In₂O₃ in the amorphous phase, O atom (bonded to 4 In at 2.18 to 2.22 Å), undefected host, quenched structure no. 1 / DFT (r2SCAN) (remark: such values missed their lab check; a learned potential made the glass; the sign means little, as η is near 1) / ¹⁷O NMR quadrupolar coupling parameter C_Q -1.75 MHz / EFG asymmetry parameter η 0.99
Ru (P6₃/mmc, #194), freestanding 1.76-nm-thick (112̄0)-oriented thin film, 13 monolayers, 300 K, transport along [0001] / PBEsol + non-self-consistent spin-orbit coupling on rescaled r2SCAN geometries (remark: not checked against measurements; functionals differ widely on its moments) / Sharvin conductance per unit width with E_F shifted by -0.2 eV 24.7 G₀/nm / Sharvin conductance per unit width with E_F shifted by -0.1 eV 23.0 G₀/nm / Sharvin conductance per unit width with E_F shifted by +0.1 eV 23.1 G₀/nm / Sharvin conductance per unit width with E_F shifted by +0.2 eV 24.6 G₀/nm
a-HfO₂ with an OH site density of 6.7 sites/nm², reaction [C2H5O]* + MoCl5 → Cl* + [C2H5O]MoCl4 at a full inhibitor layer of ethanol (bound by EtOH + OH* → C2H5O* + H2O; 5.9 per nm²), less one molecule per cell,, surface cell area 1.19 nm² / rev-vdW-DF2//r2SCAN+rVV10 (remark: not checked against measurements; in the adsorbed product the ligand only bridges to the surface; one patch of a glass that a learned potential made) / reaction energy before product desorption, relative to the separated reactants -1.78 eV
zincblende Si₀.₅Ge₀.₅, Ca interstitial migration, an ordered alloy, path: the lowest for long-range travel, charge +2 / hybrid DFT (HSE06) (remark: not checked against measurements) / E_m 1.58 eV / volume of migration, defined as +∂E_m/∂p 4.7 Å3 / slope of migration energy vs. tensile biaxial strain in the (001) plane -32 meV/% / min. dE_m/dε over orientations (uniaxial stress ∥ [110], tensile ε > 0) -71 meV/% / maximum strain derivative of the migration barrier over orientations, uniaxial stress along [110] (tensile strain positive) 40 meV/%
gaseous AlH2(NHtBu) / PBE0-D3(BJ) / molecular dipole 1.35 D / HOMO eigenvalue -6.90 eV / computed HOMO-LUMO energy gap 6.15 eV / ZPVE 398.9 kJ mol⁻¹ / standard entropy S° at 298 K 370 J/(mol K) / harmonic IR peak position of the most intense band 589 cm^-1
clean (1̄11)-oriented monoclinic ZrO₂ surface, N atom (bonded to 2 C and Hf, and to Zr of the surface; one of 2 alike) of intact adsorbed Hf(NMe2)4, surface concentration Γ = 0.75 nm⁻² / r2SCAN+rVV10 / nitrogen–carbon bond length 1.46 angstrom / nitrogen–hafnium bond length 2.22 angstrom / N(adsorbate)-Zr(surface) bond distance 2.31 angstrom / perpendicular height above the outermost heavy atom of the adsorbate-free substrate 1.4 angstrom
low-density a-InGaZnO₄ model with ρ = 4.75 g·cm⁻³, O atom (bonded to 2 In and 1 Zn; 3.59 Å from the defect) at an O vacancy holding one H (charge +1; as H on metal; the missing O was bonded to 2 Ga and 1 Zn; nearest metals Zn at 2.0 Å, Ga at 2.5 Å, Ga at 3.3 Å, In at 3.6 Å and In at 3.7 Å) / DFT (r2SCAN) (remark: such values missed their lab check; a learned potential made the glass; includes a lasting rearrangement of the glass) / ¹⁷O NMR quadrupolar coupling parameter C_Q 5.49 MHz / EFG asymmetry parameter η 0.57
hydroxylated hexagonal La2O3(0001), with 10.0 OH per nm², reaction O-Hf(C5H5)(NMe2)2* + H2O → O-Hf(C5H5)(NMe2)(OH)* + HNMe2 (co-reactant's ligand exchange; following O-H* + HfCp(NMe2)3 → O-Hf(C5H5)(NMe2)2* + HNMe2; the grafted Hf is bonded to one O and one OH of the surface), 1.20 nm² cell / ωB97M-V//r2SCAN+rVV10 (remark: r2SCAN+rVV10 missed its lab check on barriers; the barrier may be largely the molecule's release from another site) / E_a from the adsorbed state 0.16 eV / transition-state energy relative to the separated reactants -0.62 eV / reverse barrier from an intermediate 0.21 eV
ionization equilibrium [Cu(C₆H₅O₂)(H₂O)₃]⁺ ⇌ H⁺ + [Cu(C₆H₄O₂)(H₂O)₂] + H₂O in aqueous media, ligand, in any protonation state: catecholate / ωB97M-V/SMD//B3LYP-D4 with 12 explicit outer waters (remark: this method missed its lab check; the method's mean absolute error on like measurements is 1.6 log units; a structure keeps a stray imaginary mode; a ligand is largely a radical, so the oxidation state is only formal) / acidity constant pK_a at 25 °C 6.7 / standard Gibbs free energy of reaction at 25 °C 38.3 kJ mol⁻¹
gaseous NiI, name: nickel monoiodide / CCSD(T)//ωB97X-D3(BJ) (remark: not checked against measurements; a ground state's spin is unsure) / adiabatic EA 1.36 eV
Hf₀.₅Zr₀.₅O₂:Be (6.25 cat%) in the monoclinic P21/c phase with compensating V_O on 3.12% of sites, cell and ions relaxed to zero stress, single Hf₁₅Zr₁₅Be₂O₆₂ SQS cell / r2SCAN+rVV10 / ECN(O) 3.1 / average length of bonds to O 2.074 angstrom
Cu(111) clean surface, reaction Cl* + SiMe3* → SiMe3Cl (ligand's removal by a reducing agent's fragment; following SiMe3Cl → SiMe3* + Cl*; the grafted Si is bonded to three Cu of the surface), 0.88 nm² supercell / rev-vdW-DF2//r2SCAN+rVV10 (remark: not checked against measurements) / forward activation energy 1.19 eV / reverse activation barrier measured from the adsorbed final state 1.01 eV
a-Ga-Zn-O (cation ratio Ga:Zn = 1:1), Ga atom (bonded to 4 O; 3.69 Å from the defect) at an O vacancy holding two H (charge 0; as two H on metals; the missing O was bonded to 2 Ga and 1 Zn; nearest metals Ga at 1.8 Å, Zn at 1.9 Å, Ga at 2.2 Å, Zn at 3.2 Å and Ga at 3.2 Å) / DFT (r2SCAN) (remark: not checked against measurements; a learned potential made the glass; with the core hole its sign may differ) / initial-state contribution to the Ga 1s binding energy shift from the average over Ga atoms in the defect-free film 0.06 eV / defect-induced initial-state shift in the Ga 1s binding energy of the same atom -0.29 eV
2H-MoSe₂ (monolayer, free-standing), defect: NH₂_Se / hybrid DFT (HSE06) (remark: a charge is only barely stable) / q_max (stable charge states) 1 e / most negative stable charge state -1 e
breaking of the Si-N bond by F⁻(aq) in silicon nitride modeled as the cluster SiF₃-NHSiH₃, 3 additional explicit water molecules, 1 M etchant, associative mechanism / B3LYP-D4/C-PCM (remark: this method missed its lab check; ωB97M-V's Si-N barriers are far below those from measured etch rates) / free energy difference at 25 °C between the two points that fix the ωB97M-V barrier (upper minus lower) 50.4 kJ mol⁻¹
amorphous SiOCN with 11% H (modelled as Si40O40N18C10H14), reaction Si-C + H2O → Si-OH + H-C of one molecule with one Si-C bond, at one 1.88 Å bond picked as typical, with the attacked Si bonded to 2 O, 1 N and 1 C, and the leaving C to 2 H and 2 Si at angles of 106°, 106° and 129° to the bond, in the product / r2SCAN+rVV10 (remark: the glass is a bond-switching model) / net atomic charge on the attacked Si (Bader) 3.21 e / atoms-in-molecules (AIM) net charge of the leaving carbon -0.75 e / Bader charge on the O atom of the molecule -1.50 e / net Bader charge on the transferring H 0.05 e
4H-SiC(0001) with all other sites capped by H, reaction SiCl3CH3(g) → SiCl2CH3* + Cl* (dissociative adsorption) at two neighbouring top atoms (bare Si and bare Si), 0.98 nm² supercell / transition-state theory on r2SCAN+rVV10 (remark: this method missed its lab check on barriers; a spin crossing wasn't calculated; its electronic state is in doubt) / log₁₀ of the rate of crossing the barrier from the gas, per free site, in s⁻¹, at p = 1 Torr and T = 1100 °C 1.2 / log₁₀ of the rate of crossing the barrier from the gas, per free site, in s⁻¹, at p = 1 Torr and T = 1350 °C 1.3 / log₁₀ of the rate of crossing the barrier from the gas, per free site, in s⁻¹, at p = 1 Torr and T = 1600 °C 1.3
Si(100)-(2×1), with one F on each dimer atom, etch step (*Si)2GeF2 + F2(g) → (*Si)GeF3 + *SiF (F2 breaking the Ge-Si back bond; once the site has reacted with 1 F2; Ge in place of the reacting Si atom), 1.18 nm² cell / r2SCAN+rVV10 (remark: not checked against measurements; a ligand bridges two atoms, which the equation doesn't show; other bonds change too) / reaction energy referenced to the separated reactants -5.94 eV
gaseous In(AsH3)⁻, triplet, anion of: (arsine)indium / ωB97X-D3(BJ) / vibrational zero-point energy 0.602 eV / lowest harmonic vibrational wavenumber 108 cm^-1 / largest harmonic wavenumber 2143 cm^-1
KNbO₃ (perovskite), Cm phase, (001) film biaxially strained by -1%, pseudocubic setting with a ≤ b / r2SCAN+rVV10 (remark: not checked against measurements; functionals give different space groups; the cell is polar, so this may be a frozen ferroelectric's response) / point-charge polarization with formal ionic charges 25.8 μC/cm2
HCl-modified hydroxylated α-cristobalite SiO₂(101), starting from 4.9 single silanols per nm² and adsorbing 2.5 HCl per nm², 1.63 nm² supercell / RPBE//r2SCAN+rVV10 / change in the vacuum level from the unmodified surface, with potentials aligned deep in the slab 0.76 eV
AlN, vacancy–H defect pair (V_Al–Hᵢ), charge -1, spin 1/2, about Cs symmetry, nucleus: H with 1 N at 1.03 Å, part of the defect, 2.65 Å from the atom with the most spin / DD-PBE0 on HSE06 geometries / ¹H Fermi contact coupling 0.79 MHz / ¹H anisotropic hyperfine constant b (A∥ = a + 2b) 3.85 MHz / net spin within the atom's Voronoi cell 0.005 electrons
Al at the metal/ceramic-type coincidence boundary joining Rh(111) to the Si-terminated (111) face of 3C-SiC, area per solute 0.75 nm², supercell with 4:3 surface cells, rotation angle 30°, in-plane strains in SiC of 0.7% and 0.7% / DFT (r2SCAN) (remark: not checked against measurements; an idealized interface, with no sites tried inside the SiC; the conductor would break within itself first; includes a transfer of charge that parted faces wouldn't have) / solute segregation energy to the free SiC fracture surface relative to a substitutional site in bulk Rh (negative if bound) 0.75 eV
the reaction H2* → 2 H* on Ru/Si-terminated CsCl-type RuSi(110) / optB88-vdW//rev-vdW-DF2 (remark: the same calculation in rev-vdW-DF2 missed its lab check) / activation energy (E_a) relative to the adsorbed reactant state 0.12 eV / apparent activation barrier, referenced to the gas-phase reactant -0.14 eV
fluorinated alpha-Al₂O₃(0001), 15.3 F/nm², reaction Al* + 3 F* + 2 H2(g) → Al vacancy + AlH2F(g) + 2 HF(g) at a top Al atom (originally bonded to 3 O and 3 F), 1.37 nm² supercell / RPBE//r2SCAN+rVV10 (remark: r2SCAN+rVV10 missed its lab check on which materials etch) / overall reaction energy per removed atom 5.54 eV
gaseous FeF2, name: iron difluoride / binary-encounter-Bethe (BEB) theory on Hartree-Fock orbitals with an ωB97M-V threshold (remark: not checked against measurements; Hartree-Fock's electronic state may differ from DFT's) / total electron impact ionisation cross-section at 12 eV 0.0116 Å² / total electron impact ionisation cross-section at 15 eV 0.0573 Å² / total electron impact ionisation cross-section at 20 eV 0.707 Å² / total electron impact ionisation cross-section at 30 eV 2.17 Å² / total electron impact ionisation cross-section at 50 eV 3.76 Å² / total electron impact ionisation cross-section at 70 eV 4.46 Å²
gas-phase ion-pair formation e⁻ + HfCl3(OSiMe3) → HfCl3⁻ + OSiMe3⁺ (rearranged) + e⁻ / B2GP-PLYP-D3(BJ)//ωB97X-D3(BJ) (remark: not checked against measurements) / thermodynamic threshold energy at 0 K 10.93 eV
vapor-phase ligand metathesis of WCl₆ with Si₂H₆ giving WHCl₅ and SiH₃SiH₂Cl / ωB97X-D3(BJ) / entropy of the singlet transition state relative to the separated reactants at 298 K and 1 bar -150.8 J/(mol K) / change in zero-point energy on going from the free reactants to the singlet transition state 7.3 kJ mol⁻¹
Si₃₆N₂₂C₂₈H₅₄ model of a-SiCN:H at 39 at% H, reaction Si-C + HBr → Si-Br + H-C of one molecule with one Si-C bond, scissile bond of 1.92 Å chosen to give a low-energy transition structure, attacked Si center bearing 2 N and 2 C, departing C bearing 1 H and 3 Si, angled 93°, 102° and 146° from that bond / r2SCAN on r2SCAN+rVV10 geometries (remark: not checked against measurements; the glass is a bond-switching model) / reactant complex energy with respect to the isolated molecule and the empty glass -0.25 eV
pyrrole adsorbed on TiN(111), with a full layer of NH in the places of the next N, adsorbed without dissociation, 1.08/nm² / vdW-DF2 (remark: not checked against measurements; an idealized termination) / binding energy to the surface (negative if bound) -0.35 eV
a-In-Zn-O (cation ratio In:Zn = 2:1), In atom (bonded to 6 O; 3.46 Å from the defect) at an O vacancy holding one H (charge +1; as H on metal; the missing O was bonded to 3 In; nearest metals In at 1.8 Å, In at 2.1 Å, In at 3.5 Å, In at 3.6 Å and In at 3.6 Å) / LAK on r2SCAN geometries (remark: such values missed their lab check, which had only other elements; a learned potential made the glass; includes a lasting rearrangement of the glass) / ¹¹⁵In C_Q -251 MHz
the gas-phase reaction SiMe(OMe)3 + HF → SiMeF(OMe)2 + MeOH / transition-state theory on PBE0-D3(BJ) (remark: not checked against measurements; the barrier from the reactants' complex may be much higher) / log10(k′/s⁻¹), with k′ the pseudo-first-order rate constant at 100 Pa co-reactant and 200 °C -4.0 / log10(k′/s⁻¹), with k′ the pseudo-first-order rate constant at 100 Pa co-reactant and 300 °C -2.9 / log10(k′/s⁻¹), with k′ the pseudo-first-order rate constant at 100 Pa co-reactant and 400 °C -2.2